{"formula": "In4TeSeS2", "sg": "Pm", "case": "atomically thin sheet, 1 layer thick", "xc": "HSE06@PBE", "computed direct band gap [eV]": 1.885}
{"formula": "TiNbO4", "sg": "Cmmm", "case": "(010) surface, 6.8 Å film", "xc": "PBE+U", "E_vac − EF [eV]": 3.9}